DFT results

| Compound | Space group | System | Theory | Remark | Result |
|---|---|---|---|---|---|
| TaTi2SiC4 | P3m1 | (11-20) surface, 4.9 Å film | DFT-HSE06 | - | computed VBM–CBM gap 0.0 eV |
| SrNiF4 | - | slab model of the (010) surface, about 7 Å thick (on the ordered crystal's own axes), with H for the outermost F | DFT-HSE06 | - | E_vac − E_VBM 6.6 eV |
| Sr2Pd4PAs3 | #115 | Si_As (5-fold site), 1 in 12 | DFT-r2SCAN | - | N(E) within ~0.4 eV of EF 0.455 states/eV per atom |
| Mg3HfZr2Ni3 | #38 | - | AM05 | - | N(E) within ~0.4 eV of EF 0.867 states/eV per atom |
| ordered Si0.5Ge0.3Sn0.2 | #44 | Ge_Sn^0 (next to 2 Ge and 2 Si), 30-atom cell | r2SCANh | - | computed maximum bandgap in the neighbourhood of the Fermi energy 0.785 eV; computed energy separation between the highest filled and lowest empty states 0.785 eV |
| SrZn2Al5 | #71 | Cd_Al (7-fold site), 1 in 20 | DFT-r2SCAN | - | ΔE_sub 0.0 eV |
| AgIn3As2Te2 | #115 | Tl_In (next to 2 As and 2 Te), 1 in 12 | LAK | doubtful: it includes the strain energy of another functional's geometry | ΔE_sub 1.2 eV |
| TiSi2 | P3212 | Ni substituting for Ti, 1 in 9 | DFT-r2SCAN | - | a-axis length 4.678 Å; c 6.519 Å; average bond length at the dopant site (10 nearest neighbors) 2.661 Å; change in cell volume per atom -1.557 % |
| Ni4TiSi3 | #35 | - | DFT-r2SCAN | - | N(E) within ~0.4 eV of EF 0.451 states/eV per atom |
| Ba2MnWO6 (barium manganese tungstate) | #139 | S_O, 1 in 18 | PBEsol+DMFT | not the ground state | max. long-lived d moment (PM state) 4.780 μB; largest instantaneous d-shell magnetic moment 4.803 μB |
| Co2AlGe | #225 | Al_Ge^0, 32-atom cell, from the pure elements | optB86b-vdW | doubtful: it includes the strain energy of another functional's geometry | E_f -1.2 eV |
| ScPtNiGa | P-6m2 | (11-20) surface, 8.3 Å film | DFT-r2SCAN | - | surface energy σ 1.6 J m-2 |
| Mg2SiO4 | Cmc21 | Cr substituting for Mg (4-fold site), 1 in 12 | DFT-r2SCAN | - | ΔE_sub 2.6 eV |
| lacunar spinel V4AlS8 | #216 | Br_S (4-fold site), 1 in 16 | DFT-HSE06 | doubtful: the cell isn't fully relaxed | N(E) within ~0.4 eV of EF 0.045 states/eV per atom; spin polarization near the Fermi level 47.23 %; net magnetic moment of the simulation cell (spin only) 13 μB; largest local spin magnetic moment μ_spin 2.033 μB |
| CdSn4Te5(1 1 0) slab | #79 | 20.9 Å film | DFT-r2SCAN | - | mean nearest-neighbor separation 2.988 Å; film thickness (nucleus to nucleus) 19.24 Å; separation of the closest pair of atoms 2.877 Å |
| ScNi8Au3 | #160 | V_Ni^0 (site 2 of 4), 36-atom cell | DFT-r2SCAN | - | N(E) within ~0.4 eV of EF 1.085 states/eV per atom |
| Mg2Zn3Ga4(1 1 0) slab | #69 | 8.8 Å film | HISS | doubtful: it includes the strain energy of another functional's geometry | surface energy σ 0.7 J m-2 |
| TiCoNi2Al2 | #65 | - | PET-OMat-S (machine-learned potential) | - | ΔEf -0.6 eV per atom |
| Te2As2S | #166 | freestanding sheet, 3 layers | HSE06+D3 | - | average electron effective mass 0.09 m_0 |
| Ta2SnO6 | #12 | - | DFT-HSE06 | - | computed VBM–CBM gap 3.4 eV |
| Cr4AlB6 | Cmmm | - | MS0 | - | N(E) within ~0.4 eV of EF 0.350 states/eV per atom |
| AlSCl | - | neutral S vacancy in a sheet, 36-atom cell, from the pure elements | DFT-r2SCAN | - | E_f 4.5 eV |
| V3PdCu(1 1 0) slab | #107 | 4.2 Å film | HSEsol | - | N(E) within ~0.2 eV of EF 0.725 states/eV per atom |
| Ag2Cu7 | #148 | - | PET-OMat-S (machine-learned potential) | - | stiffness matrix element C44 32.50 GPa; Hill-averaged Poisson ratio 0.376; polycrystalline longitudinal sound velocity 4.301 km s⁻¹; transverse elastic wave velocity in the polycrystal 1.921 km s⁻¹; elastic-constant Debye temperature TD 272.8 K |